DFT results

crystal  symmetry  system  method  result  measured
LaAg4Ga2  Cmmm  -  DFT (r2SCAN)  ρ_calc 8.40 g/cc; E_compound − E_competing phases 36 meV atom⁻¹; atomisation energy per atom 3.33 eV per atom; DOS at E_F 0.45 per eV per atom  -
In2Te5 (diindium pentatelluride)  No. 12  light: sun, lifetime: 1, gap: HSE06, bands: semilocal  HSE06, with r2SCAN's spin-orbit correction  theoretical absorber band gap in the cell 1.09 eV  -
PbSO3 (lead sulfite)  No. 62  -  DFT (r2SCAN)  E_form -1.4 eV per atom  formation enthalpy = -1.36 eV/atom (298.15 K)
Mg2TaN3  No. 36  neutral vacant nitrogen site (VN)  DFT (r2SCAN)  change in net spin moment caused by a single vacancy 1 μB  -